Simulation summary

α-cristobalite SiO2(101) with 2.4 OSiMe3 and 2.4 OH per nm², reaction O-H* + ZnEt2 → O-ZnEt* + C2H6 (first ligand exchange), 1.63 nm² cell
functional: r2SCAN+rVV10
pre-reaction HOMO level of the slab relative to E_vac: -6.86 eV
vacuum-aligned lowest empty level of the slab before the surface reaction: -0.94 eV
out-of-plane dipole moment change per cell from the starting surface to the transition state (outward positive): 0.17 e Å